Calculated properties

[optB88-vdW//rev-vdW-DF2] Ru(10-15): cyclo[C(CH2CH2)CHCHCHCHCH]* → cyclo[C(CHCH2)CHCHCHCHCH]* + H* (remark: not checked against measurements): reaction energy with each species adsorbed separately = -0.65 eV
[r2SCAN+rVV10//rev-vdW-DF2] elementary step CH2CCHCCH* + O* → CHCCHCCH* + OH* on Mo(321) (remark: not checked against measurements): reaction energy with each species adsorbed separately = 0.27 eV